DFT results

MACE-MPA-0 (machine-learned potential) predicts that rhombohedral ScBiFe2O6 (R3, No. 146) (-4.5% equibiaxial strain in (0001)) has a strain energy of 42.29 meV per atom and a mean biaxial stress (tension positive) of -12.08 GPa.
MACE-MPA-0 (machine-learned potential) gives moncheite (platinum ditelluride) ((10-10) biaxial strain, ε_∥ = -1.5%, ε_⊥ = 0) a strain energy of 4.913 meV per atom and a mean biaxial stress (tension positive) of -2.094 GPa.
PET-OMat-S (machine-learned potential) predicts that rhombohedral NiFe (R-3m, No. 166) (+1.5% equibiaxial strain in (0001)) has a strain energy of 5.147 meV per atom and a mean biaxial stress (tension positive) of 4.766 GPa.
EAM (force field) gives CoAu2Cu3 (P2/m) (-0.5% biaxial strain in the (001) plane) a strain energy of 0.435 meV per atom and a mean biaxial stress (tension positive) of -1.062 GPa.
PBE+D4 gives tetragonal InGaN2 (P-4m2, No. 115) (+1% equibiaxial strain in (001)) a strain energy of 1.340 meV per atom and a mean biaxial stress (tension positive) of 1.752 GPa.
MACE-MPA-0 (machine-learned potential) gives tetragonal MnFeCo3Pd3 (P4mm, No. 99) (-0.8% equibiaxial strain in (001)) a strain energy of 0.790 meV per atom and a mean biaxial stress (tension positive) of -1.217 GPa.
DFT-PBEsol predicts that Ga3Al3As5Sb (P3m1) (+2% biaxial strain in the (0001) plane, other dimensions held) has a strain energy of 9.387 meV per atom and a mean biaxial stress (tension positive) of 3.031 GPa.
optB88-vdW gives rhombohedral GaSc3O6 (R3, No. 146) ((0001) biaxial strain, ε_∥ = +1%, ε_⊥ = 0) a strain energy of 3.441 meV per atom and a mean biaxial stress (tension positive) of 4.535 GPa.